{"formula": "gaseous WCp2H", "case": "name: bis(cyclopentadienyl)hydridotungsten", "xc": "binary-encounter-Bethe (BEB) theory on Hartree-Fock orbitals with an ωB97M-V threshold", "remark": "not checked against measurements; Hartree-Fock's electronic state may differ from DFT's", "electron-impact TICS at 8 eV [Å²]": 0.525, "electron-impact TICS at 10 eV [Å²]": 1.54, "electron-impact TICS at 12 eV [Å²]": 3.57, "electron-impact TICS at 15 eV [Å²]": 6.57, "electron-impact TICS at 20 eV [Å²]": 12.3, "electron-impact TICS at 30 eV [Å²]": 20.5}
{"formula": "gaseous LaCp2", "case": "name: bis(cyclopentadienyl)lanthanum", "xc": "binary-encounter-Bethe (BEB) theory on Hartree-Fock orbitals with an ωB97M-V threshold", "remark": "not checked against measurements; Hartree-Fock's electronic state may differ from DFT's", "electron-impact TICS at 8 eV [Å²]": 3.01, "electron-impact TICS at 10 eV [Å²]": 4.72, "electron-impact TICS at 12 eV [Å²]": 6.83, "electron-impact TICS at 15 eV [Å²]": 9.45, "electron-impact TICS at 20 eV [Å²]": 14.5, "electron-impact TICS at 30 eV [Å²]": 21.5}
{"formula": "gaseous Sc(OMe)2", "case": "name: dimethoxoscandium", "xc": "binary-encounter-Bethe (BEB) theory on Hartree-Fock orbitals with an ωB97M-V threshold", "remark": "not checked against measurements; Hartree-Fock's electronic state may differ from DFT's", "electron-impact TICS at 8 eV [Å²]": 0.806, "electron-impact TICS at 10 eV [Å²]": 1.39, "electron-impact TICS at 12 eV [Å²]": 1.89, "electron-impact TICS at 15 eV [Å²]": 3.15, "electron-impact TICS at 20 eV [Å²]": 5.48, "electron-impact TICS at 30 eV [Å²]": 9.01}
{"formula": "gaseous Hf(OiPr)2", "case": "name: diisopropoxohafnium", "xc": "binary-encounter-Bethe (BEB) theory on Hartree-Fock orbitals with an ωB97M-V threshold", "remark": "not checked against measurements; Hartree-Fock's electronic state may differ from DFT's", "electron-impact TICS at 8 eV [Å²]": 0.833, "electron-impact TICS at 10 eV [Å²]": 1.86, "electron-impact TICS at 12 eV [Å²]": 2.68, "electron-impact TICS at 15 eV [Å²]": 4.60, "electron-impact TICS at 20 eV [Å²]": 9.32, "electron-impact TICS at 30 eV [Å²]": 16.3}
{"formula": "gaseous Rh(CO)(NH3)", "case": "name: ammine(carbonyl)rhodium", "xc": "binary-encounter-Bethe (BEB) theory on Hartree-Fock orbitals with an ωB97M-V threshold", "remark": "not checked against measurements; Hartree-Fock's electronic state may differ from DFT's", "electron-impact TICS at 8 eV [Å²]": 0.149, "electron-impact TICS at 10 eV [Å²]": 0.660, "electron-impact TICS at 12 eV [Å²]": 1.47, "electron-impact TICS at 15 eV [Å²]": 2.73, "electron-impact TICS at 20 eV [Å²]": 4.82, "electron-impact TICS at 30 eV [Å²]": 8.18}
{"formula": "gaseous Mo(NtBu)(OH)2", "case": "name: (tert-butylimido)dihydroxomolybdenum", "xc": "binary-encounter-Bethe (BEB) theory on Hartree-Fock orbitals with an ωB97M-V threshold", "remark": "not checked against measurements; Hartree-Fock's electronic state may differ from DFT's; a ground state's spin is unsure", "electron-impact TICS at 8 eV [Å²]": 0.243, "electron-impact TICS at 10 eV [Å²]": 0.697, "electron-impact TICS at 12 eV [Å²]": 1.33, "electron-impact TICS at 15 eV [Å²]": 2.89, "electron-impact TICS at 20 eV [Å²]": 7.13, "electron-impact TICS at 30 eV [Å²]": 13.6}
{"formula": "gaseous MoCp2Cl2", "case": "name: dichlorobis(cyclopentadienyl)molybdenum", "xc": "binary-encounter-Bethe (BEB) theory on Hartree-Fock orbitals with an ωB97M-V threshold", "remark": "not checked against measurements; Hartree-Fock's electronic state may differ from DFT's", "electron-impact TICS at 8 eV [Å²]": 0.256, "electron-impact TICS at 10 eV [Å²]": 1.02, "electron-impact TICS at 12 eV [Å²]": 2.79, "electron-impact TICS at 15 eV [Å²]": 6.72, "electron-impact TICS at 20 eV [Å²]": 13.5, "electron-impact TICS at 30 eV [Å²]": 23.3}
{"formula": "gaseous HfCl(OH)2", "case": "name: chlorodihydroxohafnium", "xc": "binary-encounter-Bethe (BEB) theory on Hartree-Fock orbitals with an ωB97M-V threshold", "remark": "not checked against measurements; Hartree-Fock's electronic state may differ from DFT's", "electron-impact TICS at 8 eV [Å²]": 0.160, "electron-impact TICS at 10 eV [Å²]": 0.515, "electron-impact TICS at 12 eV [Å²]": 0.810, "electron-impact TICS at 15 eV [Å²]": 1.96, "electron-impact TICS at 20 eV [Å²]": 4.36, "electron-impact TICS at 30 eV [Å²]": 7.57}
{"formula": "gaseous HfCpF2", "case": "name: (cyclopentadienyl)difluorohafnium", "xc": "binary-encounter-Bethe (BEB) theory on Hartree-Fock orbitals with an ωB97M-V threshold", "remark": "not checked against measurements; Hartree-Fock's electronic state may differ from DFT's", "electron-impact TICS at 8 eV [Å²]": 0.224, "electron-impact TICS at 10 eV [Å²]": 0.603, "electron-impact TICS at 12 eV [Å²]": 1.47, "electron-impact TICS at 15 eV [Å²]": 2.59, "electron-impact TICS at 20 eV [Å²]": 5.37, "electron-impact TICS at 30 eV [Å²]": 10.1}
{"formula": "gaseous HfMe(OMe)", "case": "name: methoxo(methyl)hafnium", "xc": "binary-encounter-Bethe (BEB) theory on Hartree-Fock orbitals with an ωB97M-V threshold", "remark": "not checked against measurements; Hartree-Fock's electronic state may differ from DFT's", "electron-impact TICS at 8 eV [Å²]": 0.744, "electron-impact TICS at 10 eV [Å²]": 1.73, "electron-impact TICS at 12 eV [Å²]": 2.63, "electron-impact TICS at 15 eV [Å²]": 4.11, "electron-impact TICS at 20 eV [Å²]": 6.71, "electron-impact TICS at 30 eV [Å²]": 10.1}
{"formula": "gaseous W(C6H6)", "case": "name: (benzene)tungsten", "xc": "binary-encounter-Bethe (BEB) theory on Hartree-Fock orbitals with an ωB97M-V threshold", "remark": "not checked against measurements; Hartree-Fock's electronic state may differ from DFT's; a ground state's spin is unsure", "electron-impact TICS at 8 eV [Å²]": 1.27, "electron-impact TICS at 10 eV [Å²]": 2.80, "electron-impact TICS at 12 eV [Å²]": 4.34, "electron-impact TICS at 15 eV [Å²]": 6.68, "electron-impact TICS at 20 eV [Å²]": 10.4, "electron-impact TICS at 30 eV [Å²]": 15.5}
{"formula": "gaseous W(PF3)2", "case": "name: bis(trifluorophosphine)tungsten", "xc": "binary-encounter-Bethe (BEB) theory on Hartree-Fock orbitals with an ωB97M-V threshold", "remark": "not checked against measurements; Hartree-Fock's electronic state may differ from DFT's", "electron-impact TICS at 8 eV [Å²]": 0.0407, "electron-impact TICS at 10 eV [Å²]": 0.618, "electron-impact TICS at 12 eV [Å²]": 1.60, "electron-impact TICS at 15 eV [Å²]": 2.92, "electron-impact TICS at 20 eV [Å²]": 5.05, "electron-impact TICS at 30 eV [Å²]": 9.56}
{"formula": "gaseous B(NH2)2", "case": "name: diamidoboron", "xc": "binary-encounter-Bethe (BEB) theory on Hartree-Fock orbitals with an ωB97M-V threshold", "remark": "not checked against measurements", "electron-impact TICS at 8 eV [Å²]": 0.0544, "electron-impact TICS at 10 eV [Å²]": 0.345, "electron-impact TICS at 12 eV [Å²]": 0.752, "electron-impact TICS at 15 eV [Å²]": 1.51, "electron-impact TICS at 20 eV [Å²]": 2.79, "electron-impact TICS at 30 eV [Å²]": 4.91}
{"formula": "gaseous Mo(NtBu)Cl", "case": "name: (tert-butylimido)chloromolybdenum", "xc": "binary-encounter-Bethe (BEB) theory on Hartree-Fock orbitals with an ωB97M-V threshold", "remark": "not checked against measurements; Hartree-Fock's electronic state may differ from DFT's", "electron-impact TICS at 8 eV [Å²]": 0.0266, "electron-impact TICS at 10 eV [Å²]": 0.285, "electron-impact TICS at 12 eV [Å²]": 0.826, "electron-impact TICS at 15 eV [Å²]": 2.79, "electron-impact TICS at 20 eV [Å²]": 7.17, "electron-impact TICS at 30 eV [Å²]": 13.4}
{"formula": "gaseous Ir(Me-amd)(CO)2", "case": "name: dicarbonyl(N,N'-dimethylacetamidinato)iridium", "xc": "binary-encounter-Bethe (BEB) theory on Hartree-Fock orbitals with an ωB97M-V threshold", "remark": "not checked against measurements; Hartree-Fock's electronic state may differ from DFT's", "electron-impact TICS at 8 eV [Å²]": 0.0827, "electron-impact TICS at 10 eV [Å²]": 0.586, "electron-impact TICS at 12 eV [Å²]": 1.54, "electron-impact TICS at 15 eV [Å²]": 3.49, "electron-impact TICS at 20 eV [Å²]": 7.87, "electron-impact TICS at 30 eV [Å²]": 15.5}
{"formula": "gaseous AsHPh", "case": "name: hydrido(phenyl)arsenic", "xc": "binary-encounter-Bethe (BEB) theory on Hartree-Fock orbitals with an ωB97M-V threshold", "remark": "not checked against measurements", "electron-impact TICS at 8 eV [Å²]": 0.0480, "electron-impact TICS at 10 eV [Å²]": 0.387, "electron-impact TICS at 12 eV [Å²]": 1.42, "electron-impact TICS at 15 eV [Å²]": 3.35, "electron-impact TICS at 20 eV [Å²]": 6.83, "electron-impact TICS at 30 eV [Å²]": 11.9}
{"formula": "gaseous TeMe2", "case": "name: dimethyltellurium", "xc": "binary-encounter-Bethe (BEB) theory on Hartree-Fock orbitals with an ωB97M-V threshold", "remark": "not checked against measurements", "electron-impact TICS at 8 eV [Å²]": 0.0729, "electron-impact TICS at 10 eV [Å²]": 0.863, "electron-impact TICS at 12 eV [Å²]": 1.78, "electron-impact TICS at 15 eV [Å²]": 3.28, "electron-impact TICS at 20 eV [Å²]": 5.84, "electron-impact TICS at 30 eV [Å²]": 9.18}
{"formula": "gaseous Ru(EtCp)2", "case": "name: bis(ethylcyclopentadienyl)ruthenium", "xc": "binary-encounter-Bethe (BEB) theory on Hartree-Fock orbitals with an ωB97M-V threshold", "remark": "not checked against measurements; Hartree-Fock's electronic state may differ from DFT's", "electron-impact TICS at 8 eV [Å²]": 0.293, "electron-impact TICS at 10 eV [Å²]": 1.34, "electron-impact TICS at 12 eV [Å²]": 3.26, "electron-impact TICS at 15 eV [Å²]": 6.72, "electron-impact TICS at 20 eV [Å²]": 14.4, "electron-impact TICS at 30 eV [Å²]": 26.0}
{"formula": "gaseous Cu(vtms)", "case": "name: (vinyltrimethylsilane)copper", "xc": "binary-encounter-Bethe (BEB) theory on Hartree-Fock orbitals with an ωB97M-V threshold", "remark": "not checked against measurements; Hartree-Fock's electronic state may differ from DFT's", "electron-impact TICS at 8 eV [Å²]": 0.965, "electron-impact TICS at 10 eV [Å²]": 1.66, "electron-impact TICS at 12 eV [Å²]": 2.22, "electron-impact TICS at 15 eV [Å²]": 3.55, "electron-impact TICS at 20 eV [Å²]": 7.22, "electron-impact TICS at 30 eV [Å²]": 12.8}
{"formula": "gaseous GaMe(OMe)", "case": "name: methoxo(methyl)gallium", "xc": "binary-encounter-Bethe (BEB) theory on Hartree-Fock orbitals with an ωB97M-V threshold", "remark": "not checked against measurements", "electron-impact TICS at 8 eV [Å²]": 0.0504, "electron-impact TICS at 10 eV [Å²]": 0.330, "electron-impact TICS at 12 eV [Å²]": 0.662, "electron-impact TICS at 15 eV [Å²]": 1.56, "electron-impact TICS at 20 eV [Å²]": 3.72, "electron-impact TICS at 30 eV [Å²]": 6.88}
{"formula": "gaseous Zr(OiPr)", "case": "name: isopropoxozirconium", "xc": "binary-encounter-Bethe (BEB) theory on Hartree-Fock orbitals with an ωB97M-V threshold", "remark": "not checked against measurements; Hartree-Fock's electronic state may differ from DFT's", "electron-impact TICS at 8 eV [Å²]": 1.36, "electron-impact TICS at 10 eV [Å²]": 2.70, "electron-impact TICS at 12 eV [Å²]": 3.78, "electron-impact TICS at 15 eV [Å²]": 5.30, "electron-impact TICS at 20 eV [Å²]": 8.17, "electron-impact TICS at 30 eV [Å²]": 11.9}
{"formula": "gaseous Li(dmae)", "case": "name: (2-dimethylaminoethoxo)lithium", "xc": "binary-encounter-Bethe (BEB) theory on Hartree-Fock orbitals with an ωB97M-V threshold", "remark": "not checked against measurements", "electron-impact TICS at 8 eV [Å²]": 0.0601, "electron-impact TICS at 10 eV [Å²]": 0.484, "electron-impact TICS at 12 eV [Å²]": 1.14, "electron-impact TICS at 15 eV [Å²]": 2.43, "electron-impact TICS at 20 eV [Å²]": 5.64, "electron-impact TICS at 30 eV [Å²]": 10.7}
{"formula": "gaseous Sc(NH2)", "case": "name: amidoscandium", "xc": "binary-encounter-Bethe (BEB) theory on Hartree-Fock orbitals with an ωB97M-V threshold", "remark": "not checked against measurements; its ionization threshold is unsure; Hartree-Fock's electronic state may differ from DFT's", "electron-impact TICS at 8 eV [Å²]": 1.04, "electron-impact TICS at 10 eV [Å²]": 2.05, "electron-impact TICS at 12 eV [Å²]": 2.99, "electron-impact TICS at 15 eV [Å²]": 4.14, "electron-impact TICS at 20 eV [Å²]": 5.60, "electron-impact TICS at 30 eV [Å²]": 7.09}
{"formula": "gaseous Hf(EtCp)(NMe2)2", "case": "name: bis(dimethylamido)(ethylcyclopentadienyl)hafnium", "xc": "binary-encounter-Bethe (BEB) theory on Hartree-Fock orbitals with an ωB97M-V threshold", "remark": "not checked against measurements; Hartree-Fock's electronic state may differ from DFT's", "electron-impact TICS at 8 eV [Å²]": 0.910, "electron-impact TICS at 10 eV [Å²]": 2.09, "electron-impact TICS at 12 eV [Å²]": 3.81, "electron-impact TICS at 15 eV [Å²]": 6.96, "electron-impact TICS at 20 eV [Å²]": 14.3, "electron-impact TICS at 30 eV [Å²]": 25.4}
{"formula": "gaseous Ir(hfac)(C2H4)", "case": "name: (ethylene)(hexafluoroacetylacetonato)iridium", "xc": "binary-encounter-Bethe (BEB) theory on Hartree-Fock orbitals with an ωB97M-V threshold", "remark": "not checked against measurements; Hartree-Fock's electronic state may differ from DFT's", "electron-impact TICS at 8 eV [Å²]": 0.0360, "electron-impact TICS at 10 eV [Å²]": 0.405, "electron-impact TICS at 12 eV [Å²]": 1.30, "electron-impact TICS at 15 eV [Å²]": 3.10, "electron-impact TICS at 20 eV [Å²]": 6.68, "electron-impact TICS at 30 eV [Å²]": 14.2}
{"formula": "gaseous WCl(OH)", "case": "name: chloro(hydroxo)tungsten", "xc": "binary-encounter-Bethe (BEB) theory on Hartree-Fock orbitals with an ωB97M-V threshold", "remark": "not checked against measurements; Hartree-Fock's electronic state may differ from DFT's; a ground state's spin is unsure", "electron-impact TICS at 8 eV [Å²]": 0.0313, "electron-impact TICS at 10 eV [Å²]": 0.387, "electron-impact TICS at 12 eV [Å²]": 0.933, "electron-impact TICS at 15 eV [Å²]": 2.11, "electron-impact TICS at 20 eV [Å²]": 4.42, "electron-impact TICS at 30 eV [Å²]": 7.31}
{"formula": "gaseous W(CO)5(NH3)", "case": "name: amminepentacarbonyltungsten", "xc": "binary-encounter-Bethe (BEB) theory on Hartree-Fock orbitals with an ωB97M-V threshold", "remark": "not checked against measurements; its ionization threshold is unsure; Hartree-Fock's electronic state may differ from DFT's", "electron-impact TICS at 8 eV [Å²]": 0.299, "electron-impact TICS at 10 eV [Å²]": 1.61, "electron-impact TICS at 12 eV [Å²]": 2.82, "electron-impact TICS at 15 eV [Å²]": 4.25, "electron-impact TICS at 20 eV [Å²]": 7.37, "electron-impact TICS at 30 eV [Å²]": 13.8}
{"formula": "gaseous SiMe3", "case": "name: trimethylsilyl radical", "xc": "binary-encounter-Bethe (BEB) theory on Hartree-Fock orbitals with an ωB97M-V threshold", "remark": "not checked against measurements", "electron-impact TICS at 8 eV [Å²]": 0.191, "electron-impact TICS at 10 eV [Å²]": 0.610, "electron-impact TICS at 12 eV [Å²]": 1.01, "electron-impact TICS at 15 eV [Å²]": 2.04, "electron-impact TICS at 20 eV [Å²]": 5.01, "electron-impact TICS at 30 eV [Å²]": 9.03}
{"formula": "gaseous Sn(O2CH)", "case": "name: (formato)tin", "xc": "binary-encounter-Bethe (BEB) theory on Hartree-Fock orbitals with an ωB97M-V threshold", "remark": "not checked against measurements", "electron-impact TICS at 8 eV [Å²]": 0.307, "electron-impact TICS at 10 eV [Å²]": 0.866, "electron-impact TICS at 12 eV [Å²]": 1.41, "electron-impact TICS at 15 eV [Å²]": 2.36, "electron-impact TICS at 20 eV [Å²]": 3.93, "electron-impact TICS at 30 eV [Å²]": 6.27}
{"formula": "gaseous Hf(NMe2)3(OiPr)", "case": "name: tris(dimethylamido)(isopropoxo)hafnium", "xc": "binary-encounter-Bethe (BEB) theory on Hartree-Fock orbitals with an ωB97M-V threshold", "remark": "not checked against measurements; Hartree-Fock's electronic state may differ from DFT's", "electron-impact TICS at 8 eV [Å²]": 0.0627, "electron-impact TICS at 10 eV [Å²]": 0.727, "electron-impact TICS at 12 eV [Å²]": 1.79, "electron-impact TICS at 15 eV [Å²]": 4.58, "electron-impact TICS at 20 eV [Å²]": 12.1, "electron-impact TICS at 30 eV [Å²]": 23.8}
{"formula": "gaseous SnEt3", "case": "name: triethyltin", "xc": "binary-encounter-Bethe (BEB) theory on Hartree-Fock orbitals with an ωB97M-V threshold", "remark": "not checked against measurements", "electron-impact TICS at 8 eV [Å²]": 0.243, "electron-impact TICS at 10 eV [Å²]": 0.761, "electron-impact TICS at 12 eV [Å²]": 1.75, "electron-impact TICS at 15 eV [Å²]": 3.68, "electron-impact TICS at 20 eV [Å²]": 8.48, "electron-impact TICS at 30 eV [Å²]": 15.2}
{"formula": "gaseous ZrMeF", "case": "name: fluoro(methyl)zirconium", "xc": "binary-encounter-Bethe (BEB) theory on Hartree-Fock orbitals with an ωB97M-V threshold", "remark": "not checked against measurements; Hartree-Fock's electronic state may differ from DFT's; a ground state's spin is unsure", "electron-impact TICS at 8 eV [Å²]": 0.325, "electron-impact TICS at 10 eV [Å²]": 0.926, "electron-impact TICS at 12 eV [Å²]": 1.65, "electron-impact TICS at 15 eV [Å²]": 2.66, "electron-impact TICS at 20 eV [Å²]": 4.54, "electron-impact TICS at 30 eV [Å²]": 6.95}